Crystal & System & Functional & Remark & Reaction energy of ligand uptake [eV] \\
\hline
(01-12) surface of α-AlF$_3$ at its hexacoordinate site & reaction Al* + F* + HCOOH(g) → Al(HCOO)* + HF(g) at a top Al atom (originally bonded to 6 F), 1.92 nm² cell & rev-vdW-DF2//r2SCAN+rVV10 & not checked against measurements & -0.97 \\
surface-fluorinated monoclinic HfO$_2$(-111) (F coverage: 18.3 atoms/nm²) & reaction Hf(OCH3)3* + F* + CH3OH(g) → Hf(OCH3)4* + HF(g) at a top Hf atom (originally bonded to 6 F; already out on the surface, 6.3 Å from its lattice site), in a rebuilt form of the surface, 1.31 nm² cell & ωB97M-V//r2SCAN+rVV10 & not checked against measurements; includes a rearrangement of the surface; the surface has many rebuilt forms, and lower ones may exist; the surface is metastable, as it has a lower form & 0.18 \\